K2Zr(BO3)2 in R-3m by HSE06 → theoretical lowest direct bandgap 5.30 eV
Hf2AuAl3 in R-3m by r2SCAN → total magnetic moment per atom 0.11 Bohr magnetons per atom
ordered Cs0.25K0.75(30-31) in P6_3/mmc by r2SCAN+rVV10 (remark: perhaps lowered by a distortion) → surface formation energy 0.11 J m⁻²
HfSnO4(11-1) in P2/c by r2SCAN → surface formation energy 1.47 J m⁻²
La11In8Ga12VO48 in C2 by r2SCANh (remark: the magnetic order is undecided) → total magnetic moment per atom 0.03 Bohr magnetons per atom
Pa15VN16 in Im-3m, spin-restricted by r2SCAN → formation energy from the elements -1.70 eV/atom
Ca2Zr3O8 in C2/m by an optimally tuned hybrid (PBE-based, with a spin-orbit correction) → theoretical Eg^dir − Eg (optimally tuned hybrid) 0.11 eV
Nd3Ni3Bi4 in I-43d by r2SCAN → formation energy from the elements -0.66 eV/atom